DFT results

r2SCAN predicts that monoclinic Hf$_{3}$TaC$_{4}$ in C2/m has a volume of 12.1 Å^3/atom.

r2SCAN gives monoclinic LaAc$_{2}$GaN$_{3}$ in P2$_{1}$ a volume of 20.0 Å^3/atom.